| Formula | Space group | Method | Total magnetic moment per atom [Bohr magnetons per atom] |
|---|---|---|---|
| AlLa<sub>2</sub>NiO<sub>6</sub> | P4/mmm, No. 123 | DFT-PBE | 0.02 |